Computed values

low-density non-crystalline InGaZnO4 (mass density 4.75 g/cm³), O atom (bonded to 1 Ga and 2 Zn; 3.64 Å from the defect) at interstitial H (charge +1; as a hydroxyl; nearest metals Ga at 2.4 Å, In at 2.7 Å, Ga at 3.3 Å, Zn at 3.5 Å and Ga at 3.7 Å) by LAK on r2SCAN geometries (remark: such values missed their lab check; a learned potential made the glass) → nuclear quadrupole coupling constant C_Q of ¹⁷O 4.36 MHz